| crystal | symmetry | functional | computed minimum direct energy gap [eV] |
|---|---|---|---|
| CsCa4P2As | P4/mmm | GGA-PBEsol | 0.756 |